Q: What does a mean-field microkinetic model on r2SCAN+rVV10//rev-vdW-DF2 (worse than guessing on published processes) give for thermal ALD of TiSi2 films on a (021)-oriented, Si-terminated C49-TiSi2 substrate (axes a < c < b) by successive exposures to TiI4 and SiH3CH3 (doses: 10 Pa for 2 s then 100 Pa for 10 s, with 5 s purges) (remark: this model missed its lab check; saturation is unsure, as dense layers rebuild the surface; no growth of TiSi2, with solid TiC favoured; that may be false, as this functional puts deposition too far uphill)?
A: The net Si deposition per ALD cycle at 100 °C is 0.00 atoms/nm² and the net Ti deposition per ALD cycle at 100 °C is 0.00 atoms/nm².